Calculated properties

## MgPt$_2$In in P4/mmm
MACE-MPA-0 (machine-learned potential) results
Hill-averaged shear modulus G$_H$: 47.72 GPa
E$_{VRH}$: 127.8 GPa
elastic constant C$_{11}$: 193.5 GPa
elastic constant C$_{12}$: 79.05 GPa
elastic constant C$_{13}$: 118.8 GPa
elastic constant C$_{33}$: 179.4 GPa

## LuScMn$_2$Ru$_2$Si$_2$Ge$_2$ in C222, superlattice, 1/1 stacking
MACE-MPA-0 (machine-learned potential) results
Hill-averaged shear modulus G$_H$: 51.41 GPa
E$_{VRH}$: 136.7 GPa
highest Γ-point phonon frequency of the simulation cell: 420.5 cm^-1
Poisson's ratio (Voigt–Reuss–Hill average): 0.330
aggregate compressional wave velocity V$_P$: 5.189 km/s
polycrystalline transverse sound velocity: 2.615 km/s

## ZrCd$_6$ in Fm$\bar{3}$m
PET-MAD-S 1.6 (machine-learned potential) results
Hill-averaged shear modulus G$_H$: 15.54 GPa
E$_{VRH}$: 42.29 GPa
elastic constant C$_{11}$: 66.62 GPa
elastic constant C$_{12}$: 42.88 GPa
elastic constant C$_{44}$: 18.60 GPa
highest Γ-point phonon frequency of the simulation cell: 172.2 cm^-1

## HfBiSb in Pma2, superlattice, 2/2 stacking
PET-MAD-S 1.6 (machine-learned potential) results
Hill-averaged shear modulus G$_H$: 27.57 GPa
E$_{VRH}$: 74.58 GPa
Poisson's ratio (Voigt–Reuss–Hill average): 0.353
aggregate compressional wave velocity V$_P$: 3.322 km/s
polycrystalline transverse sound velocity: 1.584 km/s
Debye temperature from elastic constants: 179.8 K